Computed values

HSE06 on r2SCAN geometries gives an O atom (bonded to 2 Ga and 1 Zn; 2.50 Å from the defect) at an O vacancy holding two H (charge 0; as two H on metals; the missing O was bonded to 2 In and 1 Ga; nearest metals In at 1.8 Å, Ga at 1.8 Å, In at 2.3 Å, Ga at 3.1 Å and Ga at 3.2 Å) in amorphous In-Ga-Zn oxide (In:Ga:Zn = 1:3:2) (remark: such values missed their lab check; a learned potential made the glass) a quadrupole coupling C_Q of ¹⁷O of 5.69 MHz. rev-vdW-DF2 gives the reaction Ta(HBr)(NH)Br* → Ta(NH)Br* + HBr* on N-terminated ε-TaN(10-11) (remark: this method puts whole depositions too far uphill) a reaction energy (each species adsorbed separately) of -0.41 eV. r2SCAN with HSE06 band edges gives a B substitutional on O in hafnium oxide (space group Pca2_1) (site 4a, local environment Hf: 3, O: 1, mean bond length at the site 2.21 Å) a zero phonon line (electron capture at charge +4) of 3.16 eV, a relaxation energy (electron capture at charge +4) of 1.67 eV and an emission width at 300 K (electron capture at charge +4) of 0.73 eV. optB88-vdW//r2SCAN+rVV10 predicts that the reaction IiPr → C9H15N2* + H* (by C-H scission, on the surface's metal atoms; IiPr = 1,3-diisopropylimidazol-2-ylidene) on bare TiN(100) (1.16 nm² cell) (remark: r2SCAN+rVV10 missed its lab check on barriers; crowded by its periodic images) has an activation barrier (from the adsorbed state) of 1.72 eV.